{"compound": "trigonal YGaAl2N4", "space_group": "P3m1, trigonal", "system": "neutral vacant N site (next to 3 Al and 1 Ga), 32-atom host supercell, chemical potentials taken from the elemental phases", "method": "MACE-MPA-0+D3(BJ) (machine-learned potential)", "formation energy E_f [eV]": 4.5}
{"compound": "beta-Si3N4", "system": "neutral H in an interstitial position, supercell of 28 atoms, under silicon-rich conditions", "method": "SevenNet-l3i5 (machine-learned potential)", "formation energy E_f [eV]": 1.2}
{"compound": "trigonal SrAl2Si2", "space_group": "P-3m1, trigonal", "system": "neutral vacant Sr site, 30-atom host supercell, chemical potentials taken from the elemental phases", "method": "PET-OMat-S (machine-learned potential)", "formation energy E_f [eV]": 3.1}
{"compound": "monoclinic Sn3GeSi8", "space_group": "Cm, monoclinic", "system": "neutral Sn antisite on the Si site (site 4 of 8), 36-atom host supercell, chemical potentials taken from the elemental phases", "method": "PBEsol", "formation energy E_f [eV]": 0.0}
{"compound": "Cd3Hg2Se2Te3", "space_group": "Cm", "system": "neutral Se vacancy (next to 1 Cd and 3 Hg), 30-atom cell, from the pure elements", "method": "PET-OMat-S (machine-learned potential)", "formation energy E_f [eV]": 1.1}
{"compound": "β-Co", "system": "neutral N in an interstitial position, 27-atom host supercell, chemical potentials taken from the elemental phases", "method": "PBE", "remark": "doubtful: it includes the strain energy of another functional's geometry", "formation energy E_f [eV]": 0.7}
{"compound": "chalcopyrite MgSiAs2", "system": "neutral native Si interstitial, 32-atom host supercell, chemical potentials taken from the elemental phases", "method": "SCAN", "remark": "doubtful: it includes the strain energy of another functional's geometry", "formation energy E_f [eV]": 3.2}
{"compound": "rhombohedral ordered In0.5Al1.5O3", "space_group": "R3, rhombohedral", "system": "neutral native In interstitial, 40-atom host supercell, chemical potentials taken from the elemental phases", "method": "PBE", "formation energy E_f [eV]": 9.9}